Computed values

KTaTe$_{2}$ (P2$_{1}$/m)
functional: r2SCAN+rVV10
mass per unit volume: 7.10 g/cm3
E$_{hull}$ (compound itself excluded from the hull): 88 meV atom⁻¹
E$_{coh}$ per atom: 4.23 eV per atom
DOS at E$_{F}$: 0.22 per eV per atom

K$_{2}$TlPb (I$\bar{4}$2m)
functional: r2SCAN+rVV10
E$_{form}$: -0.05 eV per atom

K$_{4}$CuO$_{2}$I (Cmmm)
functional: r²SCAN
magnetic moment: 0.00 Bohr magnetons per atom

NaTlRe2O8 (R-3)
functional: r2SCAN+rVV10
magnetic moment: 0.00 Bohr magnetons per atom

O3-NaScO$_{2}$
functional: derived from r2SCAN and from harmonic phonons (PBEsol)
harmonic volumetric lattice heat capacity C$_{V}$/V at 298 K (PBEsol): 2.87 MJ/(m³·K)

RbSrVO$_{4}$ (Cmcm)
functional: r²SCAN
electronic part of the relative permittivity (ε$_{el}$): 3.07
frequency of the lowest Γ-point optical mode: 49 cm-1
highest zone-centre vibrational frequency including the LO shift: 935 cm-1

LiCd$_{2}$BrCl$_{4}$ (Cm)
functional: r²SCAN
electronic part of the relative permittivity (ε$_{el}$): 3.31

YRh$_{6}$Si$_{4}$ (P$\bar{6}$m2)
functional: r²SCAN
mass per unit volume: 8.60 g/cm3
E$_{hull}$ (compound itself excluded from the hull): -35 meV atom⁻¹
E$_{coh}$ per atom: 6.09 eV per atom
DOS at E$_{F}$: 0.33 per eV per atom